| Compound | System | Theory | Remark | Result |
|---|---|---|---|---|
| Mo(110) slab with a p(2×1) array of O adatoms in threefold-coordinated hollows (½ monolayer) | O atom (bonded to H and C; donating an H bond to O) of intact adsorbed HCOOH, adsorbed at an areal density of 0.89/nm² | r²SCAN on r²SCAN+rVV10 geometries | at best metastable, as a reacted form is lower | Bader charge of O (ground state) -1.20 e; Bader charge of O (with the core hole, counting its charge) -0.73 e; adsorbate's gain of Bader electrons with the core hole (which overstates the charge transfer) 0.70 |
| oxidative attack of aqueous H₂O₂, together with NH₃, on the Si–Ge bond of the SiGe model cluster Si(GeH₃)(OH)₂-GeH₃ | 3 additional explicit water molecules, 1 M preassociated etchant, stepwise oxidation | PBE0-D3(BJ)/SMD//B3LYP-D4 | this method missed its lab check | Gibbs energy of the reactant complex relative to the separated reactants (25 °C) 9.4 kJ/mol; Gibbs energy of the first transition state relative to the separated reactants (Si-O forms and H transfer, 25 °C) 40.6 kJ/mol; Gibbs energy of the intermediate relative to the separated reactants (adduct, 25 °C) 27.3 kJ/mol; Gibbs energy of the second transition state relative to the separated reactants (Ge-O forms, Si-Ge breaks, O-O breaks and H transfer, 25 °C) 36.2 kJ/mol; Gibbs energy of the product complex relative to the separated reactants (25 °C) -432.5 kJ/mol |
| one Mn atom on free-standing monolayer h-BN with a single B vacancy, at 6% biaxial tension | at the transition state for passing through | r²SCAN+rVV10 | - | distance from the sheet's mid-plane 0.00 Å; Bader charge of Mn 1.52 e; Hirshfeld moment of Mn 3.63 μB; net spin moment 4 μB; shortest Mn-N distance 1.82 Å; deformation energy of the sheet 0.55 eV |
| bare NiAl(110) | F atom (in CF2; bonded to C; one of 2 alike) of reacted CF3 (split into CF2 (on Ni) and F (on Al)), coverage 1.08 per nm² | r²SCAN on r²SCAN+rVV10 geometries | other products may be lower | Bader charge of F (ground state) -0.68 e; Bader charge of F (with the core hole, counting its charge) 0.01 e; adsorbate's gain of Bader electrons with the core hole (which overstates the charge transfer) 0.79 |
| bare Ru(0001) | inhibitor layer of butylphosphonic acid (bound by BuPO3H2 → PC4H10O3* + ½ H2), 1.57 nm² cell, 0.6 molecules per nm² | r²SCAN+rVV10 | - | fraction of the surface covered by the molecules' van der Waals spheres 0.25; diameter of the widest opening 8.4 Å; mean height of the molecules' top atoms above the surface 5.7 Å |
| reaction Ti(CH3CH(CH3)OH)(CH3CH(CH3)O)2(NH2)* → Ti(CH3CH(CH3)O)2(NH2)* + CH3CH(CH3)OH* on N/Ti-terminated TiN(100) | - | harmonic transition-state theory on RPBE//rev-vdW-DF2 | - | log10 of the forward rate constant in s⁻¹ (200 °C) 9.8; log10 of the forward rate constant in s⁻¹ (300 °C) 10.5; log10 of the forward rate constant in s⁻¹ (400 °C) 10.9; log10 of the backward rate constant in s⁻¹ (300 °C, per site at unit coverages) 8.2 |
| Al-decorated Σ9 (221)[11̄0] symmetric tilt grain boundary in fcc Ir | sitting substitutionally on Ir positions, solute excess counted as 4.51 solute atoms per nm² | PBEsol + Landauer transport | the same calculation in r2SCAN missed its lab check on pure metals' clean boundaries; may not be converged | specific resistance added to the clean boundary's 0.326 fΩ m²; specific resistance 0.936 fΩ m²; mean electron reflection probability 64.9 %; Landauer conductance per area 0.6932 ×10¹⁵ S/m² |
| perovskite SrTiO₃:La,Al (1 La_Sr + 1 Al_Ti per 4 f.u.) | (110) epilayer, 0% biaxial strain, most stable atomic arrangement identified, sp. gr. P1 | HSE06 on r²SCAN+rVV10 geometries | not checked against measurements; for one orientation of the dopants; its symmetry isn't settled | theoretical band gap 3.51 eV |
| gas-phase electron-impact dissociative ionization TeO(OH) + e⁻ → O⁺ + Te(OH) + 2e⁻ | - | r²SCAN-D4//ωB97X-D3(BJ) | not checked against measurements | thermochemical threshold energy at 0 K 17.72 eV |
| a-Ga-Zn-O (cation ratio Ga:Zn = 1:1) | O atom (bonded to 4 Ga at 1.92 to 2.14 Å), defect-free, melt-quenched sample 2 | r2SCAN | such values missed their lab check; a learned potential made the glass | quadrupole coupling C_Q of ¹⁷O 3.42 MHz; field-gradient asymmetry η 0.46 |
| the reaction TiCpCl3(g) + 3 Al(CH3)3(g) + 9/2 H2(g) → TiAl(s) + AlCp(g) + AlCl3(g) + 9 CH4(g) | - | RPBE//rev-vdW-DF2 | this method missed its lab check, putting depositions too far uphill | electronic reaction energy -4.88 eV; reaction free energy with each gas at 1 bar (200 °C) -4.94 eV; reaction free energy with each gas at 1 bar (300 °C) -5.09 eV; reaction free energy with each gas at 1 bar (400 °C) -5.21 eV |
| the reaction BHOCH(CH2N(CH3)2)(CH3)* → dmap* + BH* on Ni(111) | dmap: 1-dimethylamino-2-propoxide | harmonic transition-state theory on optB88-vdW//rev-vdW-DF2 | the same calculation in rev-vdW-DF2 missed its lab check on barriers | log10 of the forward rate constant in s⁻¹ (200 °C) -1.1; log10 of the forward rate constant in s⁻¹ (300 °C) 1.4; log10 of the forward rate constant in s⁻¹ (400 °C) 3.1; log10 of the backward rate constant in s⁻¹ (300 °C, per site at unit coverages) 6.2 |
| cyclo[CCHCHCHCH] adsorbed on Al/Sc-terminated Al3Sc(111) precovered with 13.8 Al per nm² | supercell area of 1.16 nm² | RPBE//rev-vdW-DF2 | the same calculation in rev-vdW-DF2 missed its lab check on clean surfaces | formation energy (against CH4(g) and H2(g)) 6.96 eV; change in adsorption energy from the clean surface (positive if weaker) 0.51 eV |
| AlN(0001) with three NH₂ and one NH₃ per four surface Al atoms | reaction N-H* + MoO2(acac)2 → N-MoO2(acac)* + Hacac (MoO2(acac)2 = bis(acetylacetonato)dioxomolybdenum), surface cell area 1.00 nm² | optB88-vdW//r²SCAN+rVV10 | r2SCAN+rVV10 missed its lab check on barriers; a higher saddle may lie on the way; an unconfirmed saddle; the polar slab has an unscreened field | transition-state energy (relative to the separated reactants) 0.73 eV |
| clean Mo(110) compared with amorphous SiO₂ with an OH density of 4.1 nm⁻² | initial uptake of tetrakis(dimethylamido)molybdenum after the inhibitor (dimethylamino)trimethylsilane (100 Pa; a full layer wherever it stays), gas-phase precursor at a pressure of 10 Pa | transition-state theory on r²SCAN+rVV10 (no better than guessing on published processes) | this method missed its lab check on sticking probabilities; first steps on ideal surfaces, not a film's selectivity; one patch of a glass that a learned potential made; the slab has a lower form; this approach missed its lab check on selectivity; uptake on Mo(110) may be too high; uptake on SiO2 is rough | log10 of the uptake rate on Mo(110) over that on SiO2 (150 °C) 16.1; log10 of the uptake rate on Mo(110) over that on SiO2 (250 °C) 13.0 |
| wet-chemical oxidation of SiGe by aqueous peracetic acid as modeled at the Ge-H bond of the Ge(SiH₃)₂F-H cluster | alternative to the lowest reaction path found, via single-step oxidation, 3 extra explicit waters, c(etchant) = 1 mol/L | ωB97M-V/SMD//B3LYP-D4 | this method missed its lab check; probably too high, as this functional overestimates saddles with a long O-O bond; ωB97M-V's barriers for Ge and SiGe are far above those from measured etch rates | Gibbs energy barrier at 25 °C (largest rise from the reactants or any minimum reached first) 128.1 kJ/mol |